1. β-gallium sesquioxide, C replacing O (C_O), 3-fold Ga-coordinated O site, mean distance 1.87 Å, total magnetic moment 1 μB for q = +1 and 0 μB for q = 0: HSE06 (remark: one charge is never the lowest (negative U); the host also self-traps holes; such energies were too low in their lab check) vertical photoluminescence energy for hole capture at charge 0 0.66 eV, vertical hole photoionization energy of the defect in charge state +1 3.39 eV
2. 4H-SiC in P63mc, Rh on Si's site, on the hexagonal site of Si, net spin 1 μB at charge 0 and 2 μB at charge -1: HSE06 (remark: such energies were too low in their lab check) vertical photoluminescence energy for electron capture at charge 0 0.68 eV, E_opt (vertical), electron photoionization to the conduction band from charge -1 1.31 eV, vertical photoluminescence energy for hole capture at charge -1 1.83 eV, vertical hole photoionization energy of the defect in charge state 0 2.46 eV
3. monoclinic hafnium(IV) oxide, pair made of H in an interstitial position and N in an interstitial position (H_i–N_i), net spin moment: 1 μB for charge +1, 0 μB for charge 0, metastable defect configuration for charge 0: DD-r²SCAN (remark: one charge is never the lowest (negative U); such values missed their lab check) vertical photoluminescence energy for electron capture at charge +1 2.39 eV, E_opt (vertical), electron photoionization to the conduction band from charge 0 5.43 eV
4. diamond cubic Si in Fd-3m, interstitial Tc, net spin 1 μB at charge 0 and 2 μB at charge -1: r²SCAN (remark: such energies were too low in their lab check) vertical photoluminescence energy for electron capture at charge 0 0.11 eV, E_opt (vertical), electron photoionization to the conduction band from charge -1 0.14 eV, vertical photoluminescence energy for hole capture at charge -1 0.63 eV, vertical hole photoionization energy of the defect in charge state 0 0.66 eV
5. β-trisilicon tetranitride in P6_3/m, hexagonal, Ir in an interstitial position (Ir_i), total magnetic moment 0 μB for q = +3 and 1 μB for q = +2: r²SCAN (remark: such energies were too low in their lab check) vertical photoluminescence energy for electron capture at charge +3 3.93 eV, vertical hole photoionization energy of the defect in charge state +3 1.06 eV
6. α-gallium mononitride, Na replacing Ga (Na_Ga), total magnetic moment 1 μB for q = -1 and 0 μB for q = -2: HSE06 (remark: such energies were too low in their lab check) vertical photoluminescence energy for electron capture at charge -1 1.34 eV, E_opt (vertical), electron photoionization to the conduction band from charge -2 2.46 eV, vertical photoluminescence energy for hole capture at charge -2 0.76 eV, vertical hole photoionization energy of the defect in charge state -1 1.88 eV
7. zinc blende Si0.5Ge0.5 in F-43m, cubic, Co replacing Si (Co_Si), ordered compound, not a random alloy, M_tot(q = 0) = 1 μB, M_tot(q = -1) = 2 μB: HSE06 (remark: may be a broken-symmetry spin state; such energies were too low in their lab check) vertical photoluminescence energy for electron capture at charge 0 0.69 eV, E_opt (vertical), electron photoionization to the conduction band from charge -1 0.84 eV, vertical photoluminescence energy for hole capture at charge -1 0.26 eV, vertical hole photoionization energy of the defect in charge state 0 0.40 eV